According to HSE06 hybrid DFT, orthorhombic CaTiN₂ [Pmmn] has a computed E_gap of 1.8 eV.
At the r2SCAN meta-GGA level, LiMgPdSi [F-43m] shows a net magnetic moment μ of 0.0 Bohr magnetons per atom.
At the r²SCAN+rVV10 level, orthorhombic KAgCl₂ [Pmn2₁] shows a ΔEf of -1.4 eV per atom.
At the r2SCAN meta-GGA level, Zr2SnSb3 [P-4m2] shows a crystallographic density Dx of 7.61 g cm⁻³ and a N(EF) of 0.33 per eV per atom.
According to a calculation of effective masses (r²SCAN on HSE06's structure, without spin-orbit coupling), monoclinic NaSbS₂ has a direction-averaged hole mass of 0.45 m_0, an electron DOS mass of 2.18 m_0, an electron effective mass in the lightest direction of 0.27 m_0, a m*e along the heaviest axis of 6.51 m_0, an energy separation to the next conduction band at the CBM of 0.07 eV and a hole DOS mass of 0.47 m_0.
At the r2SCAN meta-GGA level, SrZrN2 [R-3m] shows a static relative permittivity of 178.
At the r2SCAN meta-GGA level, Th2Pd3Ge4 [Amm2] shows a ΔEf of -0.8 eV per atom.
According to phonons alone in r²SCAN, at 300 K, C15 TaV2 [Fd-3m] has a 300 K mean free path of conduction electrons of 1.5 nm.